crystal  space group  functional  d_powder(ω = 0) [pm/V]  largest zero-frequency second-harmonic coefficient d for co-polarized fields [pm/V]
zinc-blende ZnS  F-43m  r2SCAN, static, by perturbation theory  8.42  11.51
K3SbS4 (potassium thioantimonate)  Cmc21, No. 36  r2SCAN, static, by perturbation theory  8.12  12.80
CsIO3 (cesium iodate)  R3m, No. 160  r2SCAN, static, by perturbation theory  5.74  7.77